First-principles data

the gas-phase dissociative electron attachment e⁻ + SnCl2(NMe3) → SnCl(NMe3) + Cl⁻ was studied in B2GP-PLYP-D3(BJ)//ωB97X-D3(BJ) (remark: not checked against measurements), where its thermodynamic threshold energy at 0 K equals 0.64 eV.
Within ωB97X-D3(BJ), gaseous CH2(SiCl3)2⁻ (doublet, anion of: bis(trichlorosilyl)methane) is found to have a minimum Hirshfeld charge on a single Cl atom of -0.32 e, a maximum Hirshfeld atomic charge q_max(Cl) of -0.10 e, a minimum Hirshfeld charge on a single Si atom of 0.16 e, a maximum Hirshfeld atomic charge q_max(Si) of 0.34 e, a sum of Hirshfeld atomic charges in the CH2 group of -0.24 e and a lowest Hirshfeld spin population on a single Cl atom of 0.00.
Ni(111): NiO(acac)* -> NiO* + acac* (acac: acetylacetonate) was studied in RPBE//rev-vdW-DF2 (remark: the saddle has no imaginary mode on a rigid slab; DFT didn't follow the whole path), where its activation barrier relative to the adsorbed reactant equals 1.07 eV.
Ge-substituted brookite TiO2 (5 Ge replacing Ti per 8 formula units) (one quasi-random cell, stress-free) was studied in HSE06 on r²SCAN+rVV10 geometries (remark: the same calculation in r2SCAN+rVV10 missed its lab check; these methods wrongly put other TiO2 phases below rutile; the brookite cell's phonons weren't tested), where its relative energy (rutile = 0) equals 59.6 meV per formula unit.
Within DFT (r2SCAN), an O atom (bonded to 3 In and 1 Ga; 2.95 Å from the defect) at interstitial H (charge +1; as a hydroxyl; nearest metals Ga at 2.5 Å, In at 2.6 Å, In at 2.8 Å, Zn at 2.8 Å and Ga at 2.8 Å) in non-crystalline InGaZnO4 (remark: not checked against measurements; a learned potential made the glass; without the cell's charged background, about 0.2 eV higher per unit of positive charge; with the core hole its sign may differ) is found to have an initial-state ΔBE(O 1s) vs. the O mean in the defect-free film of 0.41 eV and a change in the atom's initial-state O 1s binding energy on introducing the defect of 0.13 eV.
Within CCSD(T)//PBE0-D3(BJ), the gas-phase reaction Ti(NMe2)4 → TiH(NMe2)3 + MeN=CH2 (remark: not checked against measurements) is found to have a reaction enthalpy at 298 K of 191.4 kJ mol⁻¹.
free-standing monolayer 1H-MoS2 with a 21.8°, Mo-Mo-bonded 5-7 tilt boundary and one adsorbed K atom was studied in rev-vdW-DF2 on r²SCAN+rVV10 geometries (remark: the same calculation in r2SCAN+rVV10 missed its lab check), where its Eb at the lowest-energy site, relative to the free atom (positive = bound) equals 3.00 eV, its energy of the transition state for crossing the sheet, with the free atom as zero equals 4.59 eV, its energy of the most strongly bound site measured from the adatom state on the pristine sheet equals -1.39 eV and its ETS for penetration vs. adatom on the pristine sheet equals 6.21 eV.
The reaction Ru(tmm)(CO)3 → Ru(tmm)(CO)2* + CO (Ru(tmm)(CO)3 = tricarbonyl(trimethylenemethane)ruthenium) at a full inhibitor layer of (dimethylamino)trimethylsilane (bound by SiMe3(NMe2) + H* → SiC3H9* + C2H7N; 2.7 per nm²), less one molecule per cell, on amorphous MoO3 with 4.1 OH/nm² (model of the native oxide on Mo) (1.46 nm² cell) was studied in rev-vdW-DF2//r²SCAN+rVV10 (remark: not checked against measurements; a structure isn't fully relaxed; from a constrained structure, not a true saddle; one patch of a glass that a learned potential made), where its Ea from the adsorbed state equals 1.90 eV.
Within r²SCAN+rVV10, an inhibitor layer of 1-octanethiol (bound by OctSH → C8H17S* + ½ H2) on bare Cu(111) (1.48 nm² cell) (remark: this method missed its lab check on layers' densities and losses) is found to have a maximum coverage before sites run out or added molecules gain over 1.4 eV less than the first of 6.1 molecules per nm².
Se solute atom at an Ti lattice site near the I2 SF on (0001) of Ti (P6_3/mmc) was studied in DFT (r2SCAN) (remark: this method missed its lab check; the reference site may not be converged; this method probably overstates the magnetism), where its Δγ per 1% of sites (dilute random solution estimate) equals -37.2 mJ/m².
Within r²SCAN with HSE06 band edges, substitutional Co (CoC) in C (Fd-3m) (remark: this method missed its lab check on levels) is found to have an E_ZPL (electron capture, initial charge +1) of 3.11 eV, a dFC (electron capture, initial charge state +1) of 0.28 eV, a mean energy of the phonons coupled to electron capture by a center of charge +1 of 93 meV, a lower bound to the Huang-Rhys S factor for electron capture at a centre in charge state +1 of 3.0, a classical barrier for nonradiative electron capture in the +1 charge state of 7.33 eV and a FWHM at room temperature of the luminescence from electron capture by a centre of charge +1 of 0.39 eV.
Within DFT (r2SCAN), the Sn interstitial (Sn_{i}) in beta-Ga2O3 (in the lowest form on its migration path) (remark: a rival form or path lies close; not checked against measurements) is found to have a trace of the relaxation volume tensor for q = +2, EF at the VBM of 25.2 Å3 and a relaxation volume for q = +2, EF at the CBM of 39.6 Å3.
An In atom (bonded to 6 O at 2.08 to 2.39 Å) in amorphous InGaZnO_x (In/Ga/Zn molar ratio 4/2/3) (defect-free, quenched sample 3) was studied in r²SCAN with semicore states (remark: such values missed their lab check, which had only other elements; a learned potential made the glass), where its QCC C_Q for In-115 equals -334 MHz.
Within HSE06 on r²SCAN+rVV10 geometries, a free-standing (001) slab of tetragonal (P42/nmc) ZrO2 with 6 cation layers (indexed on a 3.6 × 3.6 × 5.2 Å cell, with 1 × (O replaced by NH) on each face per 26 Å² cell) (remark: not checked against measurements) is found to have a specific surface energy (mean of both faces, relative to the crystal and free NH3 and H2O at 0 K) of 1.92 J m⁻², a ΔE vs. bulk m-phase (P21/c) and free NH3 and H2O at 0 K of 612.4 meV per cation, a parent bulk phase energy with the monoclinic (P21/c) bulk set to zero of 95.3 meV per cation and an energy of reaction of the bare film with NH3 to release H2O, per O replaced by NH (exothermic if negative) of 1.049 eV.
the aqueous-phase conversion of [MoO2Cl2(OH)(H2O)]⁻ to [MoO3Cl2(H2O)]²⁻ with release of H⁺ was studied in ωB97M-V/SMD//B3LYP-D4 with no outer waters and a literature proton hydration energy (remark: this method missed its lab check; the method's mean absolute error on like measurements is 4.1 log units), where its pK_a at 25 °C equals 5.9 and its standard reaction Gibbs energy at 25 °C equals 33.5 kJ mol⁻¹.
Within hybrid DFT (HSE06), Si on C's site near the interface of SiO2 on 4H-SiC(11-20) (2.0 Å into the 4H-SiC from interface 2, at a site bonded to 4 Si) (remark: one site in one model; this method missed its lab check) is found to have an isotropic HFCC (29Si) of the atom with the largest spin population, charge state -1 of -474.4 MHz.